Calculated properties

compound & functional & remark & mean Fermi velocity ⟨v_F⟩ [10⁵ m/s] \\
\hline
L12 PtCu3 & PBEsol & doubtful & 5.065 \\